Computed values

[r²SCAN+rVV10] SiO2(101) (α-cristobalite, 4.9 single silanols/nm²), band of the antisymmetric C-H stretch of CH3 bonded to C (2 modes per cell) at the reacting site after the step O-H* + Hf(MeCp)2Me(OMe) → O-Hf(MeCp)Me(OMe)* + MeCpH, 1.6 nm² supercell (remark: not checked against measurements; the product may have lower forms): infrared intensity (per cell, field normal to the surface) = 5.9 km/mol